Compound & Case & Theory & Remark & Result \\
\hline
interstitial hydrogen in amorphous gallium zinc oxide (Ga:Zn = 1:5) & sample #1, 150 atoms & HSE06 (relaxed in HSE06) + transition-state theory with r2SCAN prefactors & a learned potential made the glass; the activation energy is too high, to judge by measurements & base-10 logarithm of the defect diffusivity in cm²/s at 100 °C in the +1 charge state -19.8; base-10 logarithm of the defect diffusivity in cm²/s at 200 °C in the +1 charge state -15.7; base-10 logarithm of the defect diffusivity in cm²/s at 300 °C in the +1 charge state -13.0; base-10 logarithm of the defect diffusivity in cm²/s at 400 °C in the +1 charge state -11.2 \\
an O vacancy in amorphous InGaZnO4 of low density (4.75 g/cm³) & 168-atom sample no. 3 & r2SCAN + transition-state theory & a learned potential made the glass; not checked against measurements & base-10 logarithm of the defect diffusivity in cm²/s at 100 °C in the +2 charge state -21.6; base-10 logarithm of the defect diffusivity in cm²/s at 200 °C in the +2 charge state -16.9; base-10 logarithm of the defect diffusivity in cm²/s at 300 °C in the +2 charge state -13.9; base-10 logarithm of the defect diffusivity in cm²/s at 400 °C in the +2 charge state -11.8 \\